DFT results

At the LDA level, GaBNAs in P-6m2 (+1% uniaxial strain along [11-20]) shows a V/N of 15.6 A^3/atom.
According to PBEsol, Ni2InSb in Pmn21 (-1.5% uniaxial strain along [001]) has a V/N of 16.0 A^3/atom.
At the LDA level, Ga4Te2SeS in P3m1 (+1.2% biaxial strain in the (0001) plane) shows a V/N of 26.0 A^3/atom.
According to r²SCAN, VTaO4 in Cmc21 (at 10 GPa) has a V/N of 11.3 A^3/atom.